Formula & Space group & Case & Method & Remark & Result \\
\hline
isolated neutral Cd–Sn diatomic system & - & lowest-energy electronic state found & scalar-relativistic r2SCAN & - & E$_{HOMO}$ at R = 1.4 Å -5.40 eV; E$_{HOMO}$ at R = 1.5 Å -5.55 eV; E$_{HOMO}$ at R = 1.6 Å -5.44 eV; E$_{HOMO}$ at R = 1.8 Å -5.14 eV; E$_{HOMO}$ at R = 2 Å -4.91 eV; E$_{HOMO}$ at R = 2.2 Å -4.71 eV \\
bare Ru(0001) & - & reaction HfCp(OMe)3 → C8H13HfO3* + H* (by C-H scission; HfCp(OMe)3 = (cyclopentadienyl)trimethoxohafnium) at a full inhibitor layer of butanethiol (bound by BuSH → C4H9S* + ½ H2; 5.7 per nm²), less one molecule per cell,, 1.57 nm² cell, gas at 10 Pa & transition-state theory on r2SCAN+rVV10 & not checked against measurements; an unconfirmed saddle; assumes that the H is carried off; with estimated vibrations & log10(net TOF / s⁻¹) at 150 °C, without competing reactions -12.4; log10(net TOF / s⁻¹) at 250 °C, without competing reactions -11.2; log10(net TOF / s⁻¹) at 350 °C, without competing reactions -10.4 \\
IrO(OH)⁻(g) → IrO(g) + OH⁻(g) & - & - & ωB97M-V//ωB97X-D3(BJ) & not checked against measurements; a ground state's spin is unsure & dissociation energy (T = 0 K) 4.63 eV \\
bare Cu(111) surface & - & ordered monolayer of the thiol C7H8S (R-SH → RS* + ½ H2, R = benzyl), coverage 3.64 molecules nm⁻², 1 per surface cell & BEEF-vdW on rev-vdW-DF2 geometries & not checked against measurements & bare-surface work function Φ$_0$ 4.98 eV \\
a-In–Ga–Zn–O with cation ratio In:Ga:Zn = 1:1:4 & - & random O atom, in the absence of defects & LAK with a full core hole on r2SCAN geometries & such values missed their lab check; a learned potential made the glass & ⟨E$_{onset}$⟩ of the O K edge (mean of 4 sites coordinated to 1 In + 1 Ga + 1 Zn, σ$_{abs}$ = 0.25 Mb, broadening 1 eV, aligned to exp. ZnO peak) 531.78 eV; mean O K-edge onset energy of the 4 sites coordinated by 1 In and 3 Zn (at a cross section of 0.25 Mb, 1 eV broadening, aligned to the experimental ZnO peak) 531.99 eV; arithmetic mean of the oxygen K-edge onsets of the 4 sites whose bonding environment is 4 Zn (defined at 0.25 Mb, 1 eV spectral broadening, energy axis calibrated with the measured ZnO peak) 532.12 eV; O K-edge XAS centroid (528–548 eV, 1 eV broadening, calibrated to the measured ZnO peak, averaged over 32 sites) 538.51 eV; centroid energy E$_c$ of the O K-edge X-ray absorption spectrum (integration window 528–548 eV, 1 eV broadening, measured ZnO peak as energy calibrant, smallest value for 32 sites) 537.53 eV; O K-edge XANES centroid energy (max. of 32 sites, range 528–548 eV, broadening 1 eV, calibrated to the expt. ZnO peak) 538.96 eV \\
electron-induced dipolar dissociation of gaseous SiH$_2$(OH)$_2$ into H⁻ and SiH(OH)$_2$⁺ & - & - & PBE0-D3(BJ)//ωB97X-D3(BJ) & not checked against measurements & thermodynamic threshold (T = 0 K) 10.17 eV \\
the gas-phase reaction InCl2(NEt2) → InCl2 + NEt2 & - & - & ωB97M-V//PBE0-D3(BJ) & not checked against measurements & bond strength as the dissociation enthalpy at T = 298 K 231.7 kJ/mol; ΔG$_r$ at 298 K and 1 bar 178 kJ/mol; ΔG$_r$ at 500 K and 1 bar 140 kJ/mol; ΔG$_r$ at 700 K and 1 bar 102 kJ/mol \\
SiC & P63mc & single Shockley stacking fault (4,2) on (0001), 6H polytype, Zhdanov numbers counted towards the Si face, with 10×10²⁰ free electrons per cm³ & r2SCAN meta-GGA & - & dilatation normal to the fault plane 0.00 Å \\
isolated neutral P–Co diatomic system & - & lowest potential curve found, separated-atom asymptote set to zero & scalar-relativistic CCSD(T) & not checked against measurements & E$_{int}$ at R = 0.5 Å 796.5 eV; E$_{int}$ at R = 0.6 Å 460.4 eV; E$_{int}$ at R = 0.7 Å 270.4 eV; E$_{int}$ at R = 0.8 Å 153.9 eV; E$_{int}$ at R = 0.9 Å 89.04 eV; E$_{int}$ at R = 1 Å 53.09 eV \\
isolated neutral H–Os diatomic system & - & lowest potential curve found, separated-atom asymptote set to zero & scalar-relativistic Hartree-Fock & not checked against measurements & E$_{int}$ at R = 0.3 Å 509.8 eV; E$_{int}$ at R = 0.35 Å 351.4 eV; E$_{int}$ at R = 0.4 Å 250.0 eV \\
the reactant complex of the gas-phase protolysis GaF3 + HI → GaF2I + HF & - & singlet & ωB97X-D3(BJ) & - & length of the Ga–F bond that is cleaved in the reaction 1.75 Å; Ga-F MBO (bond broken on reaction) 0.98; length of the H–I bond that is cleaved in the reaction 1.61 Å; H-I MBO (bond broken on reaction) 0.96; separation of the gallium and iodine atoms between which the reaction forms a bond 2.76 Å; Ga–I Mayer BO (bond made in the reaction) 0.38 \\
a-In–Ga–Zn–O with cation ratio In:Ga:Zn = 1:2:1 & - & O atom (bonded to 1 In and 2 Ga; 3.36 Å from the defect) at interstitial H (charge -1; as H on metal; nearest metals Zn at 1.6 Å, In at 1.9 Å, Ga at 2.8 Å, In at 2.9 Å and In at 2.9 Å) & LAK on r2SCAN geometries & such values missed their lab check; a learned potential made the glass; usually not the lowest form at this charge & oxygen-17 quadrupolar coupling C_Q 4.96 MHz \\
phosphorus atom replacing rhodium at the Σ3 [1$\bar{1}$0](112) symmetric tilt grain boundary in RhAl of CsCl type & - & 0.87 nm² per solute atom & r2SCAN meta-GGA & not checked against measurements & solute segregation energy to the energetically preferred site from a substitutional site in bulk RhAl (negative if bound) -1.34 eV \\
InGaZnO$_4$ in the amorphous state & - & O atom (neighbours Zn at 1.95 Å (which has 4 O), Zn at 1.98 Å (3 O), In at 2.08 Å (5 O), Zn at 2.23 Å (5 O); 2.74 Å from the defect) at an O vacancy holding one H (charge -1; as H on metal; the missing O was bonded to 2 In, 1 Ga and 1 Zn; nearest metals In at 1.6 Å, In at 2.0 Å, Zn at 2.2 Å, Ga at 3.3 Å and Ga at 3.4 Å) & LAK ΔSCF on r2SCAN geometries & not checked against measurements; a learned potential made the glass; metals trap two of the electrons, and in HSE06 such forms are almost never as stable as charge +1; without the cell's charged background, about 0.2 eV higher per unit of positive charge & E$_B$(O 1s) − ⟨E$_B$(O 1s, defect-free film)⟩ -0.35 eV \\
monoclinic ZrO$_2$ & No. 14 & zirconium-site lead (PbZr) & r2SCAN meta-GGA & - & d$_{min}$(Pb–O), q = 0 2.11 Å; off-centre displacement of the Pb atom at charge 0 0.04 Å \\
HCl/Co(0001) & - & - & optB88-vdW//rev-vdW-DF2 & the same calculation in rev-vdW-DF2 missed its lab check on binding energies & harmonic ΔG$_{ads}$ at 200 °C, 10 Pa 0.68 eV; harmonic ΔG$_{ads}$ at 300 °C, 10 Pa 0.86 eV; harmonic ΔG$_{ads}$ at 400 °C, 10 Pa 1.04 eV \\
the reaction H2O2* → 2 OH* on Rh(111) & - & - & RPBE//rev-vdW-DF2 & not checked against measurements & ΔE$_{rxn}$ (species adsorbed separately) -2.35 eV \\
AlSb & - & chromium at an interstitial site (Cr$_{i}$) & HSE06 hybrid DFT & a lower state may be missing; the guest may have taken a host atom's site; this method missed its lab check & lower limit of the stable charge states -1 e \\
gas-phase reaction Zr(OMe)4(NMe3) → Zr(OMe)4 + NMe3 & - & - & r2SCAN-D4//PBE0-D3(BJ) & not checked against measurements & bond strength as the dissociation enthalpy at T = 298 K 67.9 kJ/mol \\
Zr-doped tetragonal HfO$_2$ (P42/nmc, 75% cation substitution) with dopants sequentially filling adjacent cation planes perpendicular to the a axis of the polar phase & - & Zr$_{24}$Hf$_8$O$_{64}$ cell at its equilibrium lattice parameters & r2SCAN+rVV10 & - & calculated density 7.207 g/cm3; effective IR-active phonon frequency 189 1/cm \\
InAs & - & In vacancy, defects of charge -3 at 1 × 10²⁰ cm⁻³, no scattering by free electrons or holes & r2SCAN + T-matrix and Boltzmann transport & this method missed its lab check on dopants that give free carriers; the defect's scattering is probably a little low; the host's gap nearly or wholly closes in this functional; a lower structure may have been missed; this charge state may not be the stable one & average phonon-defect scattering rate at 0.5 THz 0.67 ns⁻¹; average phonon-defect scattering rate at 1 THz 23 ns⁻¹; average phonon-defect scattering rate at 1.5 THz 73 ns⁻¹; average phonon-defect scattering rate at 2 THz 110 ns⁻¹ \\
isolated slab with 5 metal-atom layers built from bulk P21/c Hf$_{0.5}$Zr$_{0.5}$O$_2$ in the ($\bar{1}$11) orientation & - & cations ordered in alternating Hf and Zr planes, 1 H$_2$O per surface, in-plane cell area 44 Å² & r2SCAN+rVV10 & the same calculation in HSE06 missed its lab check; sensitive to the arrangement of H; the k-mesh can miss a band edge & bulk-referenced ionization potential on the side with the higher vacuum level 7.02 eV; ionization energy from the bulk VBM at the surface with the lower vacuum level 6.45 eV \\
InF$_3$ bulk phase & R-3c & etch reaction InF3(s) + 3 H(Me2amd)(g) → In(Me2amd)3(g) + 3 HF(g) (Me2amd = N,N'-dimethylacetamidinate) & HSE06-D3(BJ)//r2SCAN+rVV10 & only r2SCAN+rVV10 has a lab check's verdict & overall energy of reaction per atom etched 2.61 eV \\
gaseous ZnCl2(OMe2) & - & name: dichloro(dimethyl ether)zinc & binary-encounter-Bethe (BEB) theory on Hartree-Fock orbitals with an ωB97M-V threshold & not checked against measurements & maximum total electron ionization cross section σ$_{max}$ 15.7 Å²; incident electron energy at maximum ionization cross section 78 eV \\
the gas-phase oxidative addition RhCl(PF3) + SiH2Cl2 → Rh(SiH2Cl)Cl2(PF3) & - & - & ωB97X-D3(BJ) & - & standard entropy of activation at 298 K (p° = 1 bar) on the triplet surface with respect to infinitely separated reactants -167.7 J/(mol K); zero-point correction to the triplet barrier height measured from the separated reactants 1.8 kJ/mol \\
pristine β-Si$_3$N$_4$(0001) & - & Hf atom (bonded to 9 N of the surface) of the adsorbed product of the step HfCl3* → HfCl2* + Cl* (earlier: HfCl4 dissociates at its bond to Cl), 0.67 nm⁻² coverage & PBEsol ΔSCF on r2SCAN+rVV10 geometries & its lab check passed, but had no case like this; the surface is metastable, as it has a lower form; its calibration, in a metal, may not carry over; the product may have lower forms; less sure, as electrons probably drifted into a level that the hole pulls down; less sure for a transition metal in a compound & Hf 4f7/2 BE (vs. E$_{vac}$ of the adsorbate-free surface, one-point calibration to experiment) 21.80 eV \\
splitting of surface-bound C$_2$H$_2$ into 2 surface-bound CH fragments on aluminum-terminated Al$_3$Ta(110) & - & - & harmonic transition-state theory on rev-vdW-DF2 & this method missed its lab check on barriers & log10(k$_f$/s⁻¹) at 200 °C 5.1; log10(k$_f$/s⁻¹) at 300 °C 6.5; log10(k$_f$/s⁻¹) at 400 °C 7.6; log₁₀(k_−1/s⁻¹), reverse step, per site with θ = 1 for each reacting adsorbate, T = 300 °C 7.0; common logarithm of the reaction probability per molecule striking the surface from the gas at 300 °C 0.0 \\
the gas-phase dissociation InCl2(OSiMe3) → InCl(OSiMe3) + Cl & - & - & ωB97M-V//ωB97X-D3(BJ) & not checked against measurements & bond dissociation energy at 0 K 3.78 eV \\
ZnO & - & missing zinc atom complexed with zinc-site gallium (VZn–GaZn), charge 0, spin 1/2, about C1 symmetry, nucleus: Ga with 4 O at 1.80 to 1.90 Å, part of the defect, 4.77 Å from the atom with the most spin & PBEsol on HSE06 geometries & - & ⁶⁹Ga nuclear quadrupole coupling eQV_zz/h -20.6 MHz; net unpaired spin inside the atomic Voronoi polyhedron 0.000 electrons \\
wurtzite-structure AlN with 16.7% of its cation sites occupied by Gd & - & 0 GPa, Al$_{40}$Gd$_8$N$_{48}$ quasirandom supercell, single configuration & HSE06 hybrid DFT & the same calculation in r2SCAN+rVV10 missed its lab check & optical dielectric constant normal to the c-axis 4.68; ε$_∞$ parallel to c 4.80 \\
gaseous ZrF & - & - & ωB97M-V//PBE0-D3(BJ) & a ground state's spin is unsure & ground-state multiplicity 2 \\
baddeleyite-type HfO$_2$ & - & oxygen-site selenium (SeO), 4-fold Hf-coordinated O site, mean distance 2.20 Å, total magnetic moment 0 μB for q = +4 and 1 μB for q = +3, metastable configuration for q = +3 & HSE06 hybrid DFT & it has rearranged away from the named sites; one charge is never the lowest (negative U) & ε(4+/3+) − E$_v$ 2.62 eV; E$_c$ − ε(4+/3+) 3.10 eV \\